DFT results

| compound | space group | case | theory | result |
|---|---|---|---|---|
| IrCo2NiSi4 | Pmmm | - | PBEsol+DMFT | maximum PM-phase persistent d-shell moment 0.142 μB; maximum instantaneous local moment of a d shell 1.335 μB; mass enhancement m*/m 1.244 |
| orthorhombic TiPd martensite | - | - | LDA (VWN) | density of states within about 0.2 eV of the Fermi energy 1.203 states/eV per atom; average band velocity magnitude at EF 2.903 10⁵ m/s |
| TaOF2 | P4/mmm | - | AM05 | volume per atom 16.0 Å³ per atom |
| Pd2CuGa | P4/mmm | -1.6% equibiaxial strain in (001) | hybrid DFT (HSE06) | volume per atom 13.7 Å³ per atom |
| PbHg2ZnTe4 | R3m | - | DFT (r2SCAN) | volume per atom 36.3 Å³ per atom |
| W4GaGeC2 | P-6m2 | - | MACE-MPA-0 (machine-learned potential) | compression modulus 219 GPa |
| TaCu | P2_1/m | at the lattice parameters of TaRh | DFT-PBEsol | transverse sound velocity vt of the polycrystalline aggregate 1.827 km s⁻¹; Debye temperature ΘD from the average sound velocity 245.5 K |
| PbGe9 | I-4m2 | +1% equibiaxial strain in (100) | DFT (r2SCAN) | volume per atom 24.8 Å³ per atom |
| Ta2Cd | Fmmm | - | SG4 | transverse sound velocity vt of the polycrystalline aggregate 2.154 km s⁻¹; Debye temperature ΘD from the average sound velocity 272.2 K |
| TiV2S6 | P-31m | - | DFT (LDA) | total magnetic moment per atom 0.11 μB per atom |
| full-Heusler MnCo2Al | - | - | DFT (r2SCAN) | density of states within about 0.2 eV of the Fermi energy 0.517 states/eV per atom; average band velocity magnitude at EF 1.813 10⁵ m/s; near-EF spin polarization 46.34 %; largest on-site spin moment 2.772 μB |
| Sn6CuTe2 | P-62m | - | PET-MAD-S 1.6 (machine-learned potential) | volume per atom 27.4 Å³ per atom |
| tetragonal silicon(IV) sulfide | - | under an applied pressure of 6 GPa | rSCAN | CBM effective mass 0.40 m0 |
| Fe9Al2Zn | P-3m1 | - | DFT-PBEsol | total magnetic moment per atom 1.69 μB per atom |
| Ba4NiBiO8 | Cmmm | - | BLYP | density of states within about 0.4 eV of the Fermi energy 0.241 states/eV per atom |
| TiTa2C | Cmmm | - | DFT (r2SCAN) | E_form -0.42 eV/atom |